DFT results

When monoclinic NbAlAs₂Cl₂ [P2/m, No. 10] is calculated with r²SCAN+rVV10, the atomic volume is 20.9 Å^3/atom.